Relaxed structures from a DFT study of these cases:
- the reaction Cu(CO)* + CO(g) → Cu(CO)2* at a top Cu atom (originally bonded to 3 Br) on CuBr(110)
- the reaction Cu(CO)2* + Br* → Cu vacancy + CuBr(CO)2(g) at a top Cu atom (originally bonded to 3 Br) on CuBr(110)
- the reaction Cu* + Br* → Cu vacancy + CuBr(g) at a top Cu atom (originally bonded to 3 Br) on CuBr(110)
- the reaction Cu* + Br* + 2 CO(g) → Cu vacancy + CuBr(CO)2(g) at a top Cu atom (originally bonded to 3 Br) on CuBr(110)
- the vacancy left by removing a top Cu atom (originally bonded to 3 Br) and 1 Br on CuBr(110)
- the etch reaction CuBr(s) + 2 CO(g) → CuBr(CO)2(g) of bulk CuBr (F-43m)
- a top Cu atom (originally bonded to 3 Br) carrying 1 CO on CuBr(110)
- a top Cu atom (originally bonded to 3 Br) carrying 2 CO on CuBr(110)

They can include metastable forms and reference structures, such as a clean host or a free molecule. Learned potentials proposed many of the starting structures, and made any amorphous part.

A slab (40 Br, 2 C, 40 Cu and 2 O atoms), relaxed in r2SCAN+rVV10 with the first 32 atoms held:
84
Lattice="13.7545 0 0 -4.5849 12.9679 0 0 0 27.5" pbc="T T F"
Br 12.509 0.682 6.001
Br 8.112 4.188 6
Br 3.34 7.166 6
Br -1.058 10.672 6
Br 5.654 1.017 6.257
Br 0.927 4.056 6.256
Br 10.239 7.501 6.258
Br 5.511 10.54 6.257
Cu -0.863 2.715 7.127
Cu 6.324 3.15 7.13
Cu 3.722 9.199 7.128
Cu -2.846 9.634 7.13
Cu 1.683 6.084 7.401
Cu 8.579 6.111 7.401
Cu -0.591 12.595 7.401
Cu 6.267 12.568 7.402
Cu 2.363 3.638 8.086
Cu 11.112 6.285 8.086
Cu 6.948 10.123 8.087
Cu 1.942 12.769 8.086
Cu 13.3 0.206 8.176
Br 8.934 0.932 8.152
Br 2.099 0.992 8.151
Cu 8.824 3.6 8.175
Cu 4.132 6.69 8.175
Br -0.235 7.415 8.151
Br 6.684 7.476 8.151
Cu -0.346 10.084 8.175
Br 11.373 3.94 8.522
Br 4.661 4.174 8.522
Br 2.203 10.424 8.522
Br 9.246 10.658 8.523
Cu 3.441 0.004 9.847
Cu 8.01 6.443 9.834
Cu 10.225 0.045 9.939
Cu 1.119 6.493 9.869
Br 1.086 4.077 10.236
Br 5.717 0.812 10.26
Br 10.272 7.297 10.253
Br 3.362 7.38 10.331
Br 5.727 10.57 10.297
Br 12.56 0.803 10.368
Br 7.958 4.075 10.366
Br -1.186 10.565 10.362
Cu 10.292 9.686 10.647
Cu 5.687 3.207 10.747
Cu 3.443 9.837 10.702
Cu -1.1 3.182 10.885
Br 2.389 0.837 12.048
Br 6.792 7.272 11.988
Br 0.059 7.263 12.109
Br 9.305 0.813 12.191
Cu -2.324 6.845 12.347
Cu 6.965 0.956 12.366
Cu 1.382 3.082 12.424
Br 4.247 4.214 12.375
Br 11.172 4.259 12.425
Cu 6.829 9.689 12.367
Br 2.065 10.68 12.444
Br 9.065 10.681 12.441
Cu 0.058 0.743 12.547
Cu 4.358 6.719 12.454
Cu -0.254 9.669 12.485
Cu 8.677 3.083 12.57
Cu -2.756 9.298 13.092
Cu 3.745 9.181 13.208
Cu 6.17 3.145 13.297
Cu -0.932 2.896 13.478
Cu 1.583 6.16 13.583
Cu -0.715 12.712 13.59
Cu 7.882 6.815 14.126
Br 5.528 10.506 14.237
Br 5.695 0.998 14.385
Br 7.882 4.388 14.437
Br 10.271 7.355 14.381
Br 12.508 0.782 14.471
Br 0.97 4.09 14.526
Br -1.222 10.591 14.469
Br 3.422 7.261 14.58
Cu 7.416 9.198 14.858
C 6.915 7.454 15.624
C 8.731 10.121 15.8
O 9.483 10.69 16.419
O 6.41 7.095 16.589

A slab (40 Br, 2 C, 40 Cu and 2 O atoms), relaxed in r2SCAN+rVV10 with the first 32 atoms held:
84
Lattice="13.7545 0 0 -4.5849 12.9679 0 0 0 27.5" pbc="T T F"
Br 12.509 0.682 6.001
Br 8.112 4.188 6
Br 3.34 7.166 6
Br -1.058 10.672 6
Br 5.654 1.017 6.257
Br 0.927 4.056 6.256
Br 10.239 7.501 6.258
Br 5.511 10.54 6.257
Cu -0.863 2.715 7.127
Cu 6.324 3.15 7.13
Cu 3.722 9.199 7.128
Cu -2.846 9.634 7.13
Cu 1.683 6.084 7.401
Cu 8.579 6.111 7.401
Cu -0.591 12.595 7.401
Cu 6.267 12.568 7.402
Cu 2.363 3.638 8.086
Cu 11.112 6.285 8.086
Cu 6.948 10.123 8.087
Cu 1.942 12.769 8.086
Cu 13.3 0.206 8.176
Br 8.934 0.932 8.152
Br 2.099 0.992 8.151
Cu 8.824 3.6 8.175
Cu 4.132 6.69 8.175
Br -0.235 7.415 8.151
Br 6.684 7.476 8.151
Cu -0.346 10.084 8.175
Br 11.373 3.94 8.522
Br 4.661 4.174 8.522
Br 2.203 10.424 8.522
Br 9.246 10.658 8.523
Cu 7.867 6.229 9.801
Cu 3.413 0.006 9.877
Cu 10.269 0.084 9.912
Cu 1.135 6.537 9.882
Br 1.086 4.097 10.217
Br 10.201 7.274 10.196
Br 5.67 10.625 10.217
Br 5.702 0.831 10.253
Br 12.55 0.825 10.373
Br 8.06 3.942 10.418
Br 3.382 7.354 10.356
Br -1.194 10.565 10.366
Cu 12.608 3.229 10.701
Cu 5.737 3.275 10.678
Cu 10.303 9.644 10.736
Cu 3.451 9.777 10.779
Br 6.918 7.32 11.947
Br 2.375 0.923 12.084
Br -0.098 7.227 12.075
Br 9.101 0.811 12.235
Br 4.299 4.266 12.333
Cu 6.233 9.688 12.323
Cu 0.083 0.243 12.415
Cu 6.549 0.378 12.443
Cu 1.832 3.45 12.401
Cu 11.108 7.123 12.369
Br 8.959 10.679 12.399
Br 11.388 4.221 12.493
Cu 4.621 6.977 12.532
Cu -0.359 9.581 12.527
Br 2.053 10.692 12.481
Cu -0.547 2.7 13.187
Cu 5.992 2.84 13.199
Cu 3.917 9.364 13.307
Cu -2.876 9.502 13.256
Cu 8.634 6.521 13.405
Cu 9.568 2.946 13.527
Cu 1.364 5.936 13.472
Cu -0.516 12.923 13.466
Br 7.732 4.363 14.102
Br 12.581 0.682 14.407
Br 3.151 7.268 14.352
Br -1.18 10.793 14.396
Cu 10.12 0.74 14.526
Br 5.789 10.153 14.549
Br 1.06 3.89 14.594
Br 10.408 7.463 14.588
Br 5.86 0.962 14.65
C 10.187 2.611 15.284
C 4.613 12.737 15.788
O 10.472 3.099 16.28
O 4.017 12.271 16.629

A slab (40 Br, 2 C, 40 Cu and 2 O atoms), relaxed in r2SCAN+rVV10 with the first 32 atoms held:
84
Lattice="13.7545 0 0 -4.5849 12.9679 0 0 0 27.5" pbc="T T F"
Br 12.509 0.682 6.001
Br 8.112 4.188 6
Br 3.34 7.166 6
Br -1.058 10.672 6
Br 5.654 1.017 6.257
Br 0.927 4.056 6.256
Br 10.239 7.501 6.258
Br 5.511 10.54 6.257
Cu -0.863 2.715 7.127
Cu 6.324 3.15 7.13
Cu 3.722 9.199 7.128
Cu -2.846 9.634 7.13
Cu 1.683 6.084 7.401
Cu 8.579 6.111 7.401
Cu -0.591 12.595 7.401
Cu 6.267 12.568 7.402
Cu 2.363 3.638 8.086
Cu 11.112 6.285 8.086
Cu 6.948 10.123 8.087
Cu 1.942 12.769 8.086
Cu 13.3 0.206 8.176
Br 8.934 0.932 8.152
Br 2.099 0.992 8.151
Cu 8.824 3.6 8.175
Cu 4.132 6.69 8.175
Br -0.235 7.415 8.151
Br 6.684 7.476 8.151
Cu -0.346 10.084 8.175
Br 11.373 3.94 8.522
Br 4.661 4.174 8.522
Br 2.203 10.424 8.522
Br 9.246 10.658 8.523
Cu 7.995 6.429 9.845
Cu 3.431 0.017 9.877
Cu 10.25 0.05 9.912
Cu 1.114 6.535 9.898
Br 1.085 4.098 10.215
Br 10.275 7.299 10.244
Br 5.686 10.568 10.225
Br 5.72 0.807 10.271
Br 3.377 7.352 10.349
Br 12.541 0.852 10.351
Br 7.988 4.039 10.373
Br -1.199 10.567 10.369
Cu 5.68 3.205 10.709
Cu -1.163 3.293 10.729
Cu 10.272 9.706 10.705
Cu 3.423 9.799 10.736
Br 2.295 0.942 12.018
Br 6.949 7.288 12.043
Br -0.096 7.216 12.093
Br 9.309 0.623 12.213
Cu 6.342 9.68 12.335
Cu -0.005 0.294 12.409
Cu 6.94 0.691 12.418
Cu 1.817 3.465 12.403
Br 4.329 4.283 12.373
Cu 11.131 6.77 12.425
Br 8.946 10.661 12.432
Cu 8.616 2.852 12.52
Br 11.217 4.141 12.472
Cu 4.604 6.925 12.489
Cu -0.311 9.609 12.5
Br 2.059 10.679 12.472
Cu -0.61 2.885 13.197
Cu 6.151 2.969 13.239
Cu -2.913 9.31 13.178
Cu 3.921 9.333 13.195
Cu 1.425 6.004 13.475
Cu 8.636 6.355 13.464
Cu -0.875 12.716 13.484
Br 7.921 4.227 14.326
Br 5.578 0.91 14.369
Br 3.233 7.299 14.382
Br -1.272 10.612 14.434
Br 12.744 0.814 14.488
Br 1.077 3.954 14.59
Br 10.407 7.383 14.602
Br 5.772 10.183 14.566
Cu 6.375 12.39 15.565
C 9.475 0.501 15.71
O 8.592 1.188 15.869
C 7.443 11.72 16.928
O 8.149 11.286 17.695

A slab (40 Br, 2 C, 40 Cu and 2 O atoms), relaxed in r2SCAN+rVV10 with the first 32 atoms held:
84
Lattice="13.7545 0 0 -4.5849 12.9679 0 0 0 27.5" pbc="T T F"
Br 12.509 0.682 6.001
Br 8.112 4.188 6
Br 3.34 7.166 6
Br -1.058 10.672 6
Br 5.654 1.017 6.257
Br 0.927 4.056 6.256
Br 10.239 7.501 6.258
Br 5.511 10.54 6.257
Cu -0.863 2.715 7.127
Cu 6.324 3.15 7.13
Cu 3.722 9.199 7.128
Cu -2.846 9.634 7.13
Cu 1.683 6.084 7.401
Cu 8.579 6.111 7.401
Cu -0.591 12.595 7.401
Cu 6.267 12.568 7.402
Cu 2.363 3.638 8.086
Cu 11.112 6.285 8.086
Cu 6.948 10.123 8.087
Cu 1.942 12.769 8.086
Cu 13.3 0.206 8.176
Br 8.934 0.932 8.152
Br 2.099 0.992 8.151
Cu 8.824 3.6 8.175
Cu 4.132 6.69 8.175
Br -0.235 7.415 8.151
Br 6.684 7.476 8.151
Cu -0.346 10.084 8.175
Br 11.373 3.94 8.522
Br 4.661 4.174 8.522
Br 2.203 10.424 8.522
Br 9.246 10.658 8.523
Cu 8.024 6.446 9.83
Cu -1.147 12.956 9.844
Cu 1.116 6.498 9.872
Cu 10.221 0.077 9.954
Br 1.083 4.08 10.229
Br 5.712 0.806 10.262
Br 10.278 7.306 10.251
Br 3.359 7.384 10.326
Br 5.709 10.588 10.276
Br 12.56 0.801 10.368
Br 7.962 4.075 10.365
Br -1.2 10.551 10.366
Cu 10.263 9.707 10.668
Cu 3.44 9.844 10.712
Cu 5.694 3.201 10.751
Cu -1.094 3.184 10.893
Br 2.362 0.804 12.042
Br 6.799 7.24 11.987
Br 0.062 7.26 12.112
Br 9.304 0.824 12.203
Cu -2.327 6.859 12.347
Cu 6.963 0.984 12.361
Cu 1.381 3.043 12.399
Br 4.246 4.217 12.37
Br 11.171 4.26 12.426
Cu 6.547 9.612 12.395
Cu 0.021 0.735 12.547
Cu 4.338 6.729 12.454
Cu -0.256 9.66 12.49
Br 8.955 10.599 12.455
Br 2.078 10.653 12.473
Cu 8.681 3.099 12.58
Cu -2.787 9.322 13.091
Cu 3.891 9.226 13.173
Cu 6.172 3.166 13.305
Cu -0.919 2.915 13.484
Cu 1.637 6.197 13.574
Cu -0.716 12.724 13.588
Cu 7.906 6.845 14.135
Br 5.553 10.596 14.337
Br 5.691 1.008 14.379
Br 7.881 4.406 14.444
Br 10.294 7.353 14.392
Br 12.529 0.808 14.502
Br 1.003 4.112 14.481
Br -1.239 10.603 14.455
Br 3.451 7.32 14.579
Cu 7.45 9.24 14.85
C 6.928 7.496 15.614
C 8.775 10.137 15.812
O 9.526 10.695 16.442
O 6.417 7.16 16.584

A slab (40 Br, 2 C, 40 Cu and 2 O atoms), relaxed in r2SCAN+rVV10 with the first 32 atoms held:
84
Lattice="13.7545 0 0 -4.5849 12.9679 0 0 0 27.5" pbc="T T F"
Br 12.509 0.682 6.001
Br 8.112 4.188 6
Br 3.34 7.166 6
Br -1.058 10.672 6
Br 5.654 1.017 6.257
Br 0.927 4.056 6.256
Br 10.239 7.501 6.258
Br 5.511 10.54 6.257
Cu -0.863 2.715 7.127
Cu 6.324 3.15 7.13
Cu 3.722 9.199 7.128
Cu -2.846 9.634 7.13
Cu 1.683 6.084 7.401
Cu 8.579 6.111 7.401
Cu -0.591 12.595 7.401
Cu 6.267 12.568 7.402
Cu 2.363 3.638 8.086
Cu 11.112 6.285 8.086
Cu 6.948 10.123 8.087
Cu 1.942 12.769 8.086
Cu 13.3 0.206 8.176
Br 8.934 0.932 8.152
Br 2.099 0.992 8.151
Cu 8.824 3.6 8.175
Cu 4.132 6.69 8.175
Br -0.235 7.415 8.151
Br 6.684 7.476 8.151
Cu -0.346 10.084 8.175
Br 11.373 3.94 8.522
Br 4.661 4.174 8.522
Br 2.203 10.424 8.522
Br 9.246 10.658 8.523
Cu 8.024 6.433 9.829
Cu -1.143 12.905 9.833
Cu 1.041 6.503 9.924
Cu 10.204 0.076 9.955
Br 1.073 4.066 10.223
Br 5.764 10.592 10.23
Br 5.7 0.801 10.281
Br 10.31 7.212 10.332
Br 3.326 7.312 10.349
Br 12.534 0.855 10.357
Br 7.99 4.028 10.38
Cu -3.392 9.61 10.437
Br -1.137 10.516 10.398
Cu 5.679 3.195 10.72
Cu 12.574 3.296 10.746
Cu 3.708 9.619 11.008
Br 2.339 0.907 11.996
Br 6.947 7.265 12.012
Br -0.153 7.127 12.148
Br 9.234 0.604 12.23
Br 9.049 10.591 12.222
Cu 0.139 9.501 12.287
Cu 0.082 0.124 12.351
Cu 1.891 3.483 12.396
Br 4.32 4.305 12.359
Cu 6.134 9.583 12.381
Cu 6.848 0.626 12.461
Cu 8.463 2.787 12.531
Cu 11.077 6.47 12.543
Cu 4.6 7.2 12.503
Br 2.198 10.72 12.489
Br 11.232 4.035 12.567
Cu -0.506 2.861 13.22
Cu 6.038 2.911 13.269
Cu 1.416 5.932 13.477
Cu 8.57 6.301 13.513
Cu 3.927 9.428 13.582
Cu -1.412 12.911 14.097
Cu -3.491 10.023 14.236
Br -1.085 10.481 14.179
Br 12.574 0.757 14.316
Br 7.859 4.184 14.339
Br 5.428 0.863 14.402
Br 3.192 7.256 14.415
Br 10.271 7.583 14.517
Br 1.171 3.868 14.625
Br 5.867 10.313 14.58
Cu -3.808 12.456 14.755
C 2.23 0.458 15.659
C 9.513 10.801 15.785
O 2.382 0.97 16.674
O 9.075 10.559 16.816

A slab (40 Br, 2 C, 40 Cu and 2 O atoms), relaxed in r2SCAN+rVV10 with the first 32 atoms held:
84
Lattice="13.7545 0 0 -4.5849 12.9679 0 0 0 27.5" pbc="T T F"
Br 12.509 0.682 6.001
Br 8.112 4.188 6
Br 3.34 7.166 6
Br -1.058 10.672 6
Br 5.654 1.017 6.257
Br 0.927 4.056 6.256
Br 10.239 7.501 6.258
Br 5.511 10.54 6.257
Cu -0.863 2.715 7.127
Cu 6.324 3.15 7.13
Cu 3.722 9.199 7.128
Cu -2.846 9.634 7.13
Cu 1.683 6.084 7.401
Cu 8.579 6.111 7.401
Cu -0.591 12.595 7.401
Cu 6.267 12.568 7.402
Cu 2.363 3.638 8.086
Cu 11.112 6.285 8.086
Cu 6.948 10.123 8.087
Cu 1.942 12.769 8.086
Cu 13.3 0.206 8.176
Br 8.934 0.932 8.152
Br 2.099 0.992 8.151
Cu 8.824 3.6 8.175
Cu 4.132 6.69 8.175
Br -0.235 7.415 8.151
Br 6.684 7.476 8.151
Cu -0.346 10.084 8.175
Br 11.373 3.94 8.522
Br 4.661 4.174 8.522
Br 2.203 10.424 8.522
Br 9.246 10.658 8.523
Cu 3.468 0.023 9.844
Cu 7.946 6.385 9.843
Cu 10.26 0.08 9.933
Cu 1.118 6.519 9.882
Br 1.109 4.082 10.226
Br 10.229 7.293 10.216
Br 5.719 10.579 10.224
Br 5.719 0.812 10.276
Br 3.36 7.35 10.348
Br 12.566 0.863 10.377
Br 8.02 4.016 10.393
Br -1.219 10.581 10.356
Cu 5.704 3.2 10.707
Cu -1.15 3.334 10.732
Cu 10.281 9.686 10.67
Cu 3.545 9.745 10.906
Br 2.304 0.955 11.981
Br 6.94 7.279 12.047
Br -0.164 7.176 12.058
Br 9.201 0.557 12.202
Br 4.37 4.335 12.34
Cu 1.986 3.527 12.399
Cu 11.042 6.739 12.401
Cu 5.946 9.542 12.38
Cu -0.312 9.556 12.426
Br 8.955 10.574 12.446
Br 1.966 10.7 12.428
Cu -4.493 12.956 12.386
Cu 6.812 0.514 12.494
Cu 8.389 2.699 12.548
Br 11.239 4.2 12.478
Cu 4.598 7.212 12.551
Cu -2.871 9.218 13.121
Cu 5.989 2.844 13.265
Cu -0.392 3.561 13.274
Cu 1.188 5.781 13.408
Cu 8.545 6.256 13.518
Cu 3.707 9.435 13.507
Cu 3.063 0.067 14.111
Br 12.664 1.168 14.14
Br 7.828 4.124 14.327
Br 3.005 7.247 14.303
Br 5.374 0.834 14.414
Br -1.268 10.585 14.362
Br 5.613 10.388 14.524
Br 10.329 7.353 14.586
Br 1.436 3.851 14.749
Cu -3.918 12.733 14.888
C 2.228 0.634 15.713
C 9.334 11.188 15.793
O 9.009 10.277 16.372
O 2.469 1.085 16.74

A molecule (1 Br, 2 C, 1 Cu and 2 O atoms), relaxed in r2SCAN+rVV10:
6
pbc="F F F"
Cu 0.145 -0.218 -0.054
Br 1.373 -2.07 -0.477
C -1.657 -0.511 0.102
O -2.753 -0.777 0.186
C 1.112 1.333 0.085
O 1.78 2.243 0.158
